DFT results

Formula; Symmetry; System; Theory; Remark; Result; experiment
rhombohedral H₂ZrTeO₆; R3̄; P = 4 GPa; r²SCAN; -; electron effective mass 1.02 m0; -
trigonal ordered MoSe₀.₅Te₁.₅; P3m1; +1.6% axial strain along [0001] at fixed cross-section; rev-vdW-DF2; -; "strain energy 0.680 meV atom⁻¹; uniaxial stress (+ tensile, − compressive) 0.664 GPa"; -
AlB₃N₂P₂; -; ultrathin sheet, ε_biax = +3% in plane; GFN1-xTB (tight binding); -; calculated E_gap 1.1 eV; -
rhombohedral HgSrF₃; R3c; -; PET-MAD-S 1.6 (machine-learned potential); -; lowest Γ-point phonon frequency excluding acoustic modes (imaginary reported as negative) -241.8 cm^-1; -
trigonal Cu₃TaTi₂; P3m1; P = 10 GPa; PBEsol; -; "a-axis lattice constant 2.672 Å; c lattice constant 13.14 Å; crystal density 9.550 g cm⁻³; average nearest-neighbor distance 2.602 Å; shortest Ti–neighbor distance in the first coordination shell 2.633 Å; distance from Ti to its farthest first-shell neighbor 2.931 Å"; -
rhombohedral BiAuSSe; R3m; P = 3 GPa; revPBE; -; volume 30 A^3/atom; -
tetragonal SnCdO₂; P4/mmm; -; PBEsol; -; "C33 196.1 GPa; C44 33.18 GPa; Hill-averaged Poisson ratio 0.365; polycrystalline P-wave velocity 4.774 km/s; polycrystalline transverse sound velocity 2.203 km/s; Debye temperature from elastic constants 303.3 K"; -
tetragonal ordered W₀.₅Mo₀.₅O₃; P4/mmm; P = 7.5 GPa; optB88-vdW; -; calculated E_gap 0.0 eV; -
YInN2; P4/nmm; +1.5% biaxial strain in the (001) plane; PBE; -; "a-axis lattice constant 3.495 Å; c lattice constant 9.312 Å; crystal density 6.765 g cm⁻³; average nearest-neighbor distance 2.279 Å; shortest N–neighbor distance in the first coordination shell 2.219 Å; distance from N to its farthest first-shell neighbor 2.472 Å"; -
tetragonal GeZrO₄; P4̄m2; -; r²SCAN; doubtful; hole conductivity effective mass (directional harmonic mean) 1.577 m0; -
trigonal ordered WS₁.₅Se₀.₅; P3̄m1; (0001) biaxial strain, ε = -1.2%; PBE+D3(BJ); -; volume 18 A^3/atom; -
GaFe3O6; R3; -; PBE; -; largest on-site spin moment 3.659 μ_B; -
monoclinic AgAuNi₂; P2/m; -; PBEsol; -; "electronic DOS in a window of about ±0.2 eV centered on the Fermi energy 1.104 states/eV per atom; average electron speed at the Fermi level 2.757 10⁵ m/s; electron spin polarization in an energy window around EF -63.43 %; largest on-site spin moment 0.446 μ_B"; -
rhombohedral AlHf₅SiC₃; R3m; -; SevenNet-0 (machine-learned potential); -; formation enthalpy -0.8 eV/atom; -
tetragonal Pb₂Mg₂Ba; P4/nmm; (001) biaxial strain, ε = +0.75%; PBEsol; -; "a-axis lattice constant 4.972 Å; c lattice constant 12.15 Å; crystal density 6.641 g cm⁻³; average nearest-neighbor distance 3.072 Å; shortest Ba–neighbor distance in the first coordination shell 3.781 Å; distance from Ba to its farthest first-shell neighbor 3.937 Å"; unstrained Pb2Mg2Ba (CaBe2Ge2 type, P4/nmm): a = 5, c = 12.11 Å (X-ray diffraction), density 6.5 g/cm³ (measured density)
monoclinic AlCuCo; Pm; P = 2.5 GPa; PBE; -; "electronic DOS in a window of about ±0.4 eV centered on the Fermi energy 0.819 states/eV per atom; electron spin polarization in an energy window around EF -39.45 %; largest on-site spin moment 0.999 μ_B"; -